DFT results

gas-phase dissociative ionization e⁻ + Si(NMe2)4 → Si(NMe2)3 + NMe2⁺ (rearranged) + 2 e⁻; PBE0-D3(BJ)//ωB97X-D3(BJ) (remark: not checked against measurements); thermochemical onset at 0 K: 9.87 eV
GaAs [F-43m, #216], Ni_Ga at the Ga core of the vacancy-type Frank partial dislocation, Burgers vector b = 1/3⟨111⟩, dislocation line ∥ ⟨110⟩, stacking fault plane (111), most stable core found, defect spacing along the line 16.0 Å; dielectric-dependent r2SCAN hybrid on r2SCAN geometries (remark: the same calculation in r2SCAN missed its lab check in Si); defect–dislocation binding energy at midgap EF, q = 0 at the core and q = -1 in the bulk, positive for attraction: 0.50 eV
2H-AlN, Y_Al-B_Al pair, charge -1, Cs symmetry, local vibrational mode: the highest of 3, mainly a stretch of N-B; PBEsol at r2SCAN's lattice; wave number within the harmonic approximation: 990 1/cm
Mo2C [Pbcn], Y on Mo's site, rich limits set by the pure elements or spontaneous vacancies, ignoring other compounds; RPBE on r2SCAN geometries (remark: not checked against measurements); defect formation energy of dissolved Y, Mo-rich chemical potentials, bulk Y reference: 0.70 eV; defect formation energy of dissolved Y, C-rich chemical potentials, bulk Y reference: 0.43 eV
the reaction HCl* + O* → OH* + Cl* on Al/Cu-terminated θ-CuAl2(101); rev-vdW-DF2 (remark: this method missed its lab check); energy barrier measured from the isolated adsorbed reactants: 0.05 eV
RuTi [Pm-3m], In migration by the vacancy mechanism, on Ti's site, paired with a vacancy of Ti; RPBE on r2SCAN geometries (remark: the same calculation in r2SCAN missed its lab check; an upper bound); activation energy of diffusion at a fixed vacancy concentration: 2.49 eV
GaAl3P4 [P-43m], interstitial Au, an ordered alloy; HSE06 (remark: a lower state may be missing; spin-orbit coupling matters here, and is left out; less sure for a partly filled d or f shell; this method missed its lab check); (-/+) transition level above the valence band: 1.71 eV; (-/+) transition level below the conduction band: 0.59 eV
aniline adsorbed on bare Re(0001), coverage 0.95 per nm², intact; vdW-DF2 (remark: the same calculation in r2SCAN+rVV10 missed its lab check); adsorbate binding energy Eb (more negative = stronger binding): -1.01 eV
zinc-blende Si0.5Ge0.5 [F-43m, #216], V_Si-B_Ge pair, an ordered alloy, charge 0, C3v symmetry, atom: the defect's B, with 3 Si as neighbours; r²SCAN (remark: a nearby empty level may soften the modes too much; may depend on the cell's size and k-points); ωE (stiffest axis, all other atoms clamped): 618 1/cm; middle principal Einstein frequency of the atom with the rest of the lattice held fixed: 618 1/cm; single-atom vibrational frequency in the softest direction with all other atoms frozen: 341 1/cm
amorphous Si2N2O with 1.7 NH2, 3.4 OH and 3.4 NH per nm², reaction NH2* + N2H4 → NHNH2* + NH3 (surface group's replacement), calculated in a cell of 1.18 square nanometers; HSE06-D3(BJ)//r2SCAN+rVV10 (remark: its edge-sharing tetrahedra may be unusually reactive; one patch of a glass that a learned potential made); calculated gap between the highest occupied and lowest unoccupied levels of the reacted thin slab (surface states included, any gaseous product removed): 5.25 eV; energy of the slab's highest occupied state with respect to vacuum after reaction and desorption of any gaseous byproduct: -6.41 eV; E_LUMO of the reacted slab vs. vacuum (any gas-phase product removed): -1.17 eV
rock-salt MgO, Ge_Mg, spin state with total moment 1 μB for defect charge +1 and 0 μB for defect charge 0; HISS (remark: one charge is never the lowest (negative U); such barriers missed their lab check, and real ones can be far lower); classical electron capture barrier at charge +1 from the configuration coordinate diagram: 0.41 eV; Marcus activation energy for electron capture by the defect in charge state +1: 0.44 eV; classical hole capture barrier at charge 0 from the configuration coordinate diagram: 1.51 eV; non-radiative hole-capture barrier by Marcus theory, starting from charge state 0: 0.96 eV
reaction Co(Me-amd)2(g) + 1/2 (CH3)2NNH2(g) → Co(s) + 9/2 C2H4(g) + 11/6 N2(g) + 4/3 NH3(g), Me-amd: N,N'-dimethylacetamidinate; rev-vdW-DF2 (remark: this method missed its lab check, putting depositions too far uphill); ΔE_elec of reaction: 1.35 eV; Gibbs reaction energy at 200 °C, all gases at 1 bar each: -3.42 eV; Gibbs reaction energy at 300 °C, all gases at 1 bar each: -4.31 eV; Gibbs reaction energy at 400 °C, all gases at 1 bar each: -5.18 eV